DFT results

r2SCAN+rVV10 predicts that the etch step HBr(g) → Br (on 1 Ti) + H (on 1 O) (HBr splitting its H-Br bond, starting over Ti and O) on hydroxylated anatase TiO2(001), with 4.7 terminal OH per nm² (1.28 nm² cell) (remark: not checked against measurements; other bonds change too) has an energy of the same dissociation (from the separated reactants to its lowest product found, which may be bonded otherwise than in the equation) of -0.71 eV.